At the PBEsol on r²SCAN geometries level, one impact of a neutral 15 eV Ar atom on clean (0001)-oriented ruthenium surface (impacting along the normal, in-plane distances 0.77 Å from the uppermost Ru and 1.30 Å from an Ru 2.0 Å below the top, at 0 K, when the force on the projectile peaks) (remark: not checked against measurements; one trajectory, not a mean) shows a potential energy change ΔE$_{pot}$ from the resting slab and far-off projectile of 9.38 eV. At the LAK on r²SCAN geometries level, an O atom (bonded to 2 Ga and 1 Zn; to 1 In, 2 Ga and 1 Zn without the defect; 1.48 Å from the defect) at an O vacancy (charge +2; the missing O was bonded to 1 In, 1 Ga and 2 Zn; nearest metals Zn at 1.5 Å, Ga at 2.3 Å, In at 2.4 Å, Ga at 3.2 Å and Zn at 3.3 Å) in amorphous InGaZnO4 of low density (5.53 g/cm³) (remark: such values missed their lab check; a learned potential made the glass) shows a ¹⁷O quadrupolar coupling constant C_Q of 4.34 MHz.